Simulation summary

r²SCAN predicts that an O atom (bonded to 2 Ga and 2 Zn; to 1 Ga and 2 Zn without the defect; 3.22 Å from the defect) at an O vacancy (charge +2; the missing O was bonded to 3 In and 1 Ga; nearest metals Ga at 2.1 Å, In at 2.3 Å, In at 2.4 Å, In at 2.5 Å and Zn at 3.1 Å) in amorphous-phase InGaZnO4 (remark: not checked against measurements; a learned potential made the glass; includes a lasting rearrangement of the glass; without the cell's charged background, about 0.2 eV higher per unit of positive charge; with the core hole its sign may differ) has an initial-state O 1s core-level binding energy shift relative to the O average in the defect-free film of -0.13 eV and an initial-state contribution to the O 1s binding energy shift, referenced to the same atom with no defect present of 0.61 eV.